Calculated properties

Within transition-state theory on ωB97M-V//PBE0-D3(BJ), the gas-phase reaction GeMe3(OEt) → GeHMe3 + MeCHO (remark: not checked against measurements) is found to have a log10 of the high-pressure rate constant in s⁻¹ (200 °C) of -15.5, a log10 of the high-pressure rate constant in s⁻¹ (300 °C) of -10.4 and a log10 of the high-pressure rate constant in s⁻¹ (400 °C) of -6.9.
Within r2SCAN on HSE06 geometries, the V(Si)-As(Si) associate in diamond cubic silicon (charge 0, spin 1/2, about Cs symmetry, nucleus: Si with 4 Si at 2.34 to 2.38 Å, 5.91 Å from the atom with the most spin, mean of 2 alike) (remark: the isotropic part lacks core polarization) is found to have an isotropic ²⁹Si hyperfine coupling a of -19.7 MHz and an axial ²⁹Si hyperfine coupling b (A∥ = a + 2b) of -3.35 MHz.
Fe on Al's site in α-Al2O3 in R-3c (charge -2, spin 3/2, about C3 symmetry, nucleus: O with 4 Al at 1.85 to 1.97 Å, 3.23 Å from the atom with the most spin, mean of 3 alike) was studied in r2SCAN on HSE06 geometries (remark: in a test radical the isotropic part was over 25% off the all-electron value), where its isotropic ¹⁷O hyperfine coupling a equals -0.36 MHz and its axial ¹⁷O hyperfine coupling b (A∥ = a + 2b) equals -0.40 MHz.
Within transition-state theory on optB88-vdW//r2SCAN+rVV10, dimethylbis(methylcyclopentadienyl)hafnium adsorbed on a full inhibitor layer of acetic acid (bound by AcOH + OH* → C2H3O2* + H2O; 3.4 per nm²), less one molecule per cell, on amorphous SiO2 film surface with an areal OH density of 4.1/nm² (1.45 nm² cell, gas at 10 Pa) (remark: not checked against measurements; one patch of a glass that a learned potential made; the slab has a lower form; with estimated vibrations) is found to have a log10 of the equilibrium fractional coverage by the intact molecule, ignoring reactions (250 °C) of -5.5.
Mg-doped InP (F-43m, 3.1×10²⁰ cm⁻³, 1.56% of In sites substituted) (periodic array of neutral dopants, at the undoped r2SCAN+rVV10 lattice, no spin-orbit coupling) was studied in TASK on r2SCAN geometries (remark: the same calculation in HSE06 missed its lab check), where its theoretical change in the band gap on doping (between the host-like band edges) equals 0.017 eV.
the aqueous cleavage of the Si-N bond of Si(OH)3-NH2 (a cluster model of silicon nitride) by acid hydrolysis with H3O⁺ (1 further explicit water, etchant at 1 mol/L, associative path) was studied in ωB97M-V/SMD//B3LYP-D4 (remark: this method missed its lab check; with so few waters the separated reactants lie too high, so the etchant seems too reactive; ωB97M-V's Si-N barriers are far below those from measured etch rates), where its gas-phase electronic part of the Gibbs energy barrier at 25 °C equals 71.2 kJ/mol, its continuum solvation part of the Gibbs energy barrier at 25 °C equals -16.5 kJ/mol, its zero-point part of the Gibbs energy barrier at 25 °C equals -14.3 kJ/mol, its thermal enthalpy part of the Gibbs energy barrier at 25 °C equals 2.5 kJ/mol and its entropic (-TΔS) part of the Gibbs energy barrier at 25 °C equals -6.8 kJ/mol.
gaseous Pt(CO)2(CNMe) (name: dicarbonyl(methyl isocyanide)platinum) was studied in binary-encounter-Bethe (BEB) theory on Hartree-Fock orbitals with an ωB97M-V threshold (remark: not checked against measurements; Hartree-Fock's electronic state may differ from DFT's), where its electron-impact ionization rate coefficient (Maxwellian electrons, kT = 2 eV) equals 7.4e-16 m³/s, its electron-impact ionization rate coefficient (Maxwellian electrons, kT = 3 eV) equals 4.5e-15 m³/s, its electron-impact ionization rate coefficient (Maxwellian electrons, kT = 5 eV) equals 2.5e-14 m³/s and its electron-impact ionization rate coefficient (Maxwellian electrons, kT = 10 eV) equals 1.2e-13 m³/s.
Within rev-vdW-DF2, SiFI adsorbed on Si/Ti-terminated C54-TiSi2(131) (axes a < b < c) (remark: some starts fell apart, so it may be short-lived) is found to have a shortest bond from adsorbate F to surface Ti of 2.17 Å, a shortest bond from adsorbate Si to surface Si of 2.33 Å, a shortest bond from adsorbate Si to surface Ti of 2.75 Å, a shortest bond from adsorbate I to surface Ti of 2.90 Å, a F-Si bond length within the adsorbate of 1.78 Å and a Si-I bond length within the adsorbate of 2.66 Å.